Calculated properties

crystal & space group & system & functional & result \\
\hline
Hf2Ti2N3 & C2/m & - & DFT-r2SCAN & theoretical density 9.78 g cm⁻³; formation energy with respect to competing phases 0 meV atom⁻¹; crystal binding energy relative to isolated atoms 6.95 eV per atom; D(EF) 0.42 per eV per atom \\
La4SI5 & C2/m & - & r²SCAN+rVV10 & theoretical density 5.63 g cm⁻³; formation energy with respect to competing phases -6 meV atom⁻¹; crystal binding energy relative to isolated atoms 4.50 eV per atom; D(EF) 0.29 per eV per atom \\
Sc7In8AlSe16 & C2/m & (001) surface plane & DFT-r2SCAN & surface formation energy 0.09 J/m^2 \\
MgAg3In3 & R-3 & - & DFT-r2SCAN & average energy of a set of vacancies 0.65 eV \\
ZnAl2GeN4 & Pmn21 & (100) surface & r²SCAN+rVV10 & surface formation energy 2.43 J/m^2 \\
LaScGe & I4/mmm & - & DFT-r2SCAN & E_surf for the lowest-energy termination of the most easily formed face 0.63 J/m^2; Φ (lowest-energy face, lowest-energy termination) 2.27 eV \\
tetragonal BaWO4 & - & (001) surface plane & the study of adsorption in HSE06+D4 (starting from r²SCAN's structures) & E_ads of OH (HSE06+D4) 2.18 eV \\
CaAs2O6 & P-31m & - & DFT-r2SCAN & particle elongation (Gibbs–Wulff construction) 1; flatness of the equilibrium crystal habit 1.12; surface energy weighted by Wulff facet area fractions 0.89 J/m^2; formation energy at a particle size of 5 nm -1.851 eV per atom; sphericity of the Wulff shape 0.92; A({0001})/A_total from the Wulff construction 0.0 % \\
CaCd4Te5 & P3m1 & (11-21) surface plane & r²SCAN+rVV10 & surface formation energy 0.36 J/m^2 \\
LiNO3 & R-3c & (10-14) surface plane & DFT-r2SCAN & surface formation energy 0.21 J/m^2 \\
Sc2Ni2Hg & Cmmm & - & DFT-r2SCAN & bulk modulus 101 GPa \\
HfZr2Mn8Al & Cm & - & DFT-r2SCAN & formation energy from the elements -0.15 eV per atom \\
RbO3 & P21 & (101) surface plane & DFT-r2SCAN & ionization energy 4.82 eV \\
Pt2Cu13 & P-1 & - & DFT-r2SCAN & theoretical density 11.17 g cm⁻³; formation energy with respect to competing phases 22 meV atom⁻¹; crystal binding energy relative to isolated atoms 4.20 eV per atom; D(EF) 0.33 per eV per atom \\
InGeSe & R-3m & - & r²SCAN+rVV10 & theoretical density 5.41 g cm⁻³; formation energy with respect to competing phases 6 meV atom⁻¹; crystal binding energy relative to isolated atoms 3.57 eV per atom \\
Gd3Pd2In3 & P-62m & (10-10) surface plane & DFT-r2SCAN & surface formation energy 1.16 J/m^2 \\